First-principles data

When In2SeS2 [I41md, no. 109] is calculated with r2SCAN+rVV10, the bulk modulus is 20.4 GPa.